First-principles data

NbRhCo4 [No. 216] | LDA (VWN) | density of states within about 0.2 eV of the Fermi level: 1.734 states/eV per atom | spin polarisation near the Fermi level: -55.87 % | largest spin moment on one atom: 1.225 μB
CsMgSbBr6 [No. 149], under 6 GPa | DFT-r2SCAN | lattice constant a: 6.990 Å | lattice constant c: 6.518 Å | density: 4.567 g/cm³ | mean distance to the nearest neighbour: 2.692 Å | shortest distance from Sb to its first shell of neighbours: 2.747 Å | longest distance from Sb to its first shell of neighbours: 2.747 Å